{"formula": "LaPdGa5", "sg": "P4/mmm", "case": "neutral C interstitial, 28-atom cell, from the pure elements", "xc": "DFT-PBEsol", "defect formation enthalpy ΔH_f [eV]": 1.42}
{"formula": "1T-platinum diselenide", "sg": "P-3m1", "case": "neutral Se-on-Pt antisite, supercell of 27 atoms, under platinum-rich conditions", "xc": "r2SCAN+rVV10", "remark": "doubtful: it includes the strain energy of another functional's geometry", "defect formation enthalpy ΔH_f [eV]": 2.72}
{"formula": "Ga8PAs7", "sg": "Cmm2", "case": "neutral As-on-Ga antisite (site 4 of 4), 32-atom cell, from the pure elements", "xc": "DFT-PBEsol", "defect formation enthalpy ΔH_f [eV]": 2.09}
{"formula": "Cu4AgTi", "sg": "F-43m", "case": "neutral Cu monovacancy, 24-site supercell, all Δμ = 0 relative to the elemental phases", "xc": "MACE-MPA-0 (machine-learned potential)", "defect formation enthalpy ΔH_f [eV]": 0.92}